Simulation summary

PBEsol gives IrPt (I4_1/amd) an electronic DOS in a window of about ±0.2 eV centered on the Fermi energy of 1.145 states/eV per atom and an average band velocity magnitude at EF of 4.481 10⁵ m/s.

r²SCAN+rVV10 gives CoNi2Te2 (Ibam) an electronic DOS in a window of about ±0.2 eV centered on the Fermi energy of 0.498 states/eV per atom.

r2SCAN gives the (10-10) surface plane of Mg3Pd2Ag3 (P-62m) (film thickness 6.3 Å) (remark: doubtful) an electronic DOS in a window of about ±0.2 eV centered on the Fermi energy of 0.317 states/eV per atom.

vdW-DF-cx predicts that the (101) surface plane of NiCu4 (I4/mmm) (film thickness 5.0 Å) has an electronic DOS in a window of about ±0.2 eV centered on the Fermi energy of 0.727 states/eV per atom.

PBEsol gives the (001) surface plane of YAu3Ga2 (C2/m) (film thickness 12.7 Å) an electronic DOS in a window of about ±0.2 eV centered on the Fermi energy of 0.454 states/eV per atom.

HSEsol predicts that the (100) surface plane of LaMnFeSi2 (I-4m2) (film thickness 4.0 Å) has an electronic DOS in a window of about ±0.2 eV centered on the Fermi energy of 0.348 states/eV per atom, a spin polarisation near the Fermi level of 3.62 % and a maximum site-projected spin moment of 4.097 μ_B.

r2SCAN predicts that the (100) surface plane of Ir3Zn7 (C2/m) (film thickness 13.3 Å) has an electronic DOS in a window of about ±0.2 eV centered on the Fermi energy of 0.304 states/eV per atom.

BLYP predicts that the (110) surface plane of Heusler Ni2CuSb (film thickness 8.3 Å) has an electronic DOS in a window of about ±0.2 eV centered on the Fermi energy of 0.807 states/eV per atom.

r2SCAN predicts that a (11-20) thin film of In2AuCoSb2 (thickness t ≈ 9 Å (ordered-cell indices)) has an electronic DOS in a window of about ±0.2 eV centered on the Fermi energy of 0.539 states/eV per atom.

HSE06 predicts that the (11-20) surface plane of ordered InP0.6As0.4 (R-3m) (film thickness 5.8 Å) has an electronic DOS in a window of about ±0.2 eV centered on the Fermi energy of 0.407 states/eV per atom.

r²SCAN+rVV10 predicts that the (11-20) surface plane of WMoCrC3 (P3m1) (film thickness 5.7 Å) has an electronic DOS in a window of about ±0.2 eV centered on the Fermi energy of 0.550 states/eV per atom.

HSE06 gives the (100) surface of Au8Ga3Sn2 (C2/m) (20.0 Å film) an electronic DOS in a window of about ±0.2 eV centered on the Fermi energy of 0.305 states/eV per atom.

PBEsol gives PtPdSi4 (R-3m) an electronic DOS in a window of about ±0.2 eV centered on the Fermi energy of 0.336 states/eV per atom.

MS0 predicts that the (11-20) surface plane of NbMoN (P3m1) (film thickness 6.2 Å) has an electronic DOS in a window of about ±0.2 eV centered on the Fermi energy of 0.535 states/eV per atom.

rMS-RPBEl predicts that the (101) surface plane of CaV2Ga4 (I4/mmm) (film thickness 4.0 Å) has an electronic DOS in a window of about ±0.2 eV centered on the Fermi energy of 0.928 states/eV per atom.

r2SCAN predicts that Ba5Ca (P-62m) has an electronic DOS in a window of about ±0.2 eV centered on the Fermi energy of 1.472 states/eV per atom.

r2SCAN predicts that the (11-20) surface of TiTaW (P3m1) (9.0 Å film) has an electronic DOS in a window of about ±0.2 eV centered on the Fermi energy of 1.061 states/eV per atom.

r2SCAN gives the (010) surface plane of SrCa2Au (Pnma) (film thickness 5.0 Å) an electronic DOS in a window of about ±0.2 eV centered on the Fermi energy of 0.883 states/eV per atom.

vdW-DF-cx gives Sr2RhGa (R3m) an electronic DOS in a window of about ±0.2 eV centered on the Fermi energy of 0.667 states/eV per atom.

r²SCAN+SOC predicts that LaAuZn2Ge (I4mm) has an electronic DOS in a window of about ±0.2 eV centered on the Fermi energy of 0.385 states/eV per atom.

HSE06 predicts that the (110) surface of Ta8Zn (I4/mmm) (13.6 Å film) has an electronic DOS in a window of about ±0.2 eV centered on the Fermi energy of 0.754 states/eV per atom.

vdW-DF2 predicts that the (11-20) surface plane of NbWSi2C4 (P3m1) (film thickness 7.8 Å) has an electronic DOS in a window of about ±0.2 eV centered on the Fermi energy of 0.243 states/eV per atom.

PBEsol gives rutile WO2 (P42/mnm) an electronic DOS in a window of about ±0.2 eV centered on the Fermi energy of 0.265 states/eV per atom.

HSE06 predicts that the (110) surface plane of Zr2ZnIn (P4/mmm) (film thickness 8.6 Å) has an electronic DOS in a window of about ±0.2 eV centered on the Fermi energy of 0.785 states/eV per atom.